{"formula": "VMnFeAl", "sg": "F-43m, no. 216", "case": "(110)-oriented surface, film 6.0 angstroms in thickness", "xc": "DFT (r2SCAN)", "remark": "doubtful", "E_vac − EF [eV]": 4.69}
{"formula": "CoTi2Si2", "sg": "P4/mbm, no. 127", "case": "(100)-oriented surface, film 11.8 angstroms in thickness", "xc": "DFT-PBEsol", "E_vac − EF [eV]": 4.08}
{"formula": "ScTiIrNi", "sg": "F-43m, no. 216", "case": "(110)-oriented surface, film 8.8 angstroms in thickness", "xc": "r²SCAN+rVV10", "E_vac − EF [eV]": 3.94}
{"formula": "CaRuB", "sg": "P4/nmm, no. 129", "case": "(101)-oriented surface, film 10.6 angstroms in thickness", "xc": "DFT (LDA)", "E_vac − EF [eV]": 3.63}
{"formula": "Ta3WMo8", "sg": "Immm, no. 71", "case": "(001)-oriented surface, film 14.3 angstroms in thickness", "xc": "DFT (r2SCAN)", "E_vac − EF [eV]": 4.06}
{"formula": "Ba2RhNi", "sg": "R3m, no. 160", "case": "(11-20)-oriented surface, film 4.2 angstroms in thickness", "xc": "hybrid DFT (HSE06)", "E_vac − EF [eV]": 2.42}
{"formula": "Zr6C3N2", "sg": "C2/m, no. 12", "case": "(110)-oriented surface, film 4.7 angstroms in thickness", "xc": "DFT (LDA)", "E_vac − EF [eV]": 3.21}
{"formula": "Sr2Ag", "sg": "I4/mcm, no. 140", "case": "(101)-oriented surface, film 10.5 angstroms in thickness", "xc": "DFT-PBEsol", "E_vac − EF [eV]": 2.63}
{"formula": "CaZn2GaAl", "case": "(100) film, about 10 Å thick ({100} on the underlying tetragonal axes), with Cd for the outermost Al", "xc": "DFT (r2SCAN)", "E_vac − EF [eV]": 3.98}
{"formula": "Hf2Mn3Fe", "sg": "P63/mmc, no. 194", "case": "(10-10)-oriented surface, film 12.5 angstroms in thickness", "xc": "DFT (r2SCAN)", "E_vac − EF [eV]": 3.91}
{"formula": "europium orthovanadate (EuVO4)", "case": "slab model of the (001) surface, ~11 Å thick, outermost O replaced by Se", "xc": "hybrid DFT (HSE06)", "remark": "doubtful: the run may have ended in a false, metastable or unconverged electronic or spin state", "E_vac − EF [eV]": 5.03}
{"formula": "TaCo3", "sg": "P63/mmc, no. 194", "case": "(0001)-oriented surface, film 10.3 angstroms in thickness", "xc": "hybrid DFT (HSE06)", "remark": "doubtful", "E_vac − EF [eV]": 4.83}
{"formula": "Mg2ScZn", "sg": "P4mm, no. 99", "case": "(110)-oriented surface, film 17.8 angstroms in thickness", "xc": "hybrid DFT (HSE06)", "E_vac − EF [eV]": 3.52}
{"formula": "TaRhCoZn", "sg": "I-4m2, no. 119", "case": "(100)-oriented surface, film 6.0 angstroms in thickness", "xc": "DFT (LDA)", "E_vac − EF [eV]": 4.44}
{"formula": "LaFeIrSi2", "sg": "I-4m2, no. 119", "case": "(100)-oriented surface, film 10.2 angstroms in thickness", "xc": "DFT-PBEsol", "E_vac − EF [eV]": 4.05}
{"formula": "Ta2MoS5Se", "sg": "Cm", "case": "sheet, 2 layers", "xc": "r²SCAN+rVV10", "remark": "doubtful", "E_vac − EF [eV]": 6.01}
{"formula": "SrIr2Si2", "sg": "I4/mmm", "case": "(100) surface, 16.4 Å film", "xc": "HSE12", "E_vac − EF [eV]": 4.19}
{"formula": "FeCo5", "sg": "P-62m", "case": "(10-10) surface, 11.1 Å film", "xc": "DFT (LDA)", "E_vac − EF [eV]": 4.27}
{"formula": "Hf2CoNi6", "case": "slab model of the (001) surface, roughly 12 angstroms thick, using the ordered phase's crystallographic axes, outermost nickel atoms replaced by platinum", "xc": "DFT-PBEsol", "E_vac − EF [eV]": 5.43}
{"formula": "ScZrN2", "sg": "R-3m, no. 166", "case": "(10-10)-oriented surface, film 9.2 angstroms in thickness", "xc": "r²SCAN+SOC", "E_vac − EF [eV]": 3.98}
{"formula": "Mg3WN3", "sg": "Cmcm, no. 63", "case": "(001)-oriented surface, film 8.9 angstroms in thickness", "xc": "vdW-DF-cx", "E_vac − EF [eV]": 2.98}
{"formula": "ScNb2B6", "sg": "P6/mmm, no. 191", "case": "(10-10)-oriented surface, film 18.6 angstroms in thickness", "xc": "DFT (LDA)", "E_vac − EF [eV]": 5.11}
{"formula": "Mg5YAg6", "sg": "P2/m, no. 10", "case": "(001)-oriented surface, film 7.1 angstroms in thickness", "xc": "r²SCAN+D3(BJ)+SOC", "E_vac − EF [eV]": 3.96}
{"formula": "NiCO5", "sg": "P1, no. 1", "case": "nanosheet, 2-layer", "xc": "r²SCAN+rVV10", "remark": "doubtful: the run may have ended in a false, metastable or unconverged electronic or spin state", "E_vac − EF [eV]": 5.71}
{"formula": "InSiTe3", "case": "neutral In vacancy in a sheet, 30-atom supercell", "xc": "SCAN+rVV10", "remark": "doubtful", "E_vac − EF [eV]": 5.60}
{"formula": "Sc4FeGa", "sg": "C2/c", "case": "(110) surface, 12.5 Å film", "xc": "mBEEF", "E_vac − EF [eV]": 3.46}
{"formula": "Mg4IrRh3", "sg": "R-3m, no. 166", "case": "(10-10)-oriented surface, film 6.3 angstroms in thickness", "xc": "BEEF-vdW", "E_vac − EF [eV]": 4.35}
{"formula": "Ta2Pd", "sg": "P4/nmm, no. 129", "case": "(100)-oriented surface, film 8.2 angstroms in thickness", "xc": "r²SCAN+D3(BJ)-ATM", "E_vac − EF [eV]": 3.93}
{"formula": "copper germanide (Cu3Ge)", "sg": "P63/mmc, no. 194", "case": "(10-11)-oriented surface, film 12.2 angstroms in thickness", "xc": "hybrid DFT (HSE06)", "E_vac − EF [eV]": 4.40, "experiment": "Cu3Ge (ε1, orthorhombic, Pmmn): work function = 4.47 eV (film, epitaxial on c-plane sapphire, average, calibrated against HOPG, KPFM)"}
{"formula": "CaAg2Sn", "sg": "Pmmn, no. 59", "case": "(001)-oriented surface, film 10.6 angstroms in thickness", "xc": "DFT (LDA)", "E_vac − EF [eV]": 3.58}
{"formula": "In5Sn6", "sg": "C2/m, no. 12", "case": "(110)-oriented surface, film 16.2 angstroms in thickness", "xc": "hybrid DFT (HSE06)", "E_vac − EF [eV]": 4.09}
{"formula": "PdAg2", "sg": "Pnma, no. 62", "case": "(001)-oriented surface, film 9.1 angstroms in thickness", "xc": "GAM", "remark": "doubtful", "E_vac − EF [eV]": 4.33}